Simulation summary

Formula & Symmetry & Case & Functional & Remark & Mean distance between the dopant and its 17 nearest neighbours [Å] \\
\hline
monoclinic calcium iridium boride (CaIrB) & C2/m & Ta replacing Ca, site fraction 1/12 & r2SCAN & doubtful: the cells may differ in a second way, such as a distortion that only some of them made, so their differences needn't come from the stated change & 3.183 \\